Calculations on monoclinic Ti5O2 [C2/c] with DFT-r2SCAN yield an interband contribution to ε2 at 3 eV of 16 and an interband contribution to ε2 at 5 eV of 8.1. With DFT-r2SCAN, we obtain for trigonal PuMgAcO6 [P312] a DOS effective mass md* of the conduction band of 6.6 m₀, an effective conduction band density of states (300 K) of 4.2e+20 cm⁻³, an energy separation to the next conduction band of the same spin of 0.01 eV, an energy separation to the opposite-spin conduction band minimum of 0.17 eV, a hole mass of 2.0 m₀ and a hole density-of-states effective mass of 2.2 m₀.